* a Si dangling bond (backed by three O) near the interface of SiO2 on Si(001) (model 3), 3.6 Å into the amorphous SiO2 from interface 2, total charge 0, reaction: Si• + H2 → Si-H + H: HSE (remark: one path at one site in one model; this method missed its lab check) energy of the initial state relative to the neutral dangling bond alone and H2 in the gas 0.02 eV, energy of the transition state relative to the neutral dangling bond alone and H2 in the gas 0.48 eV, energy of the final state relative to the neutral dangling bond alone and H2 in the gas 0.32 eV, reaction energy from separated reactants to separated products 0.30 eV
* a Si dangling bond (backed by three C) near the interface of SiO2 on the polar faces of 4H-SiC, 0.8 Å into the 4H-SiC from interface 1, the Si face, (0001), of 4H-SiC against SiO2, total charge 0, reaction: Si• + H2 → Si-H + H: LC-ωPBE (remark: one path at one site in one model; the released atom ends up bonded, not free; the same calculation in HSE06 missed its lab check) energy of the initial state relative to the neutral dangling bond alone and H2 in the gas 0.11 eV, energy of the transition state relative to the neutral dangling bond alone and H2 in the gas 1.18 eV, energy of the final state relative to the neutral dangling bond alone and H2 in the gas -1.30 eV, reaction energy from separated reactants to separated products 0.81 eV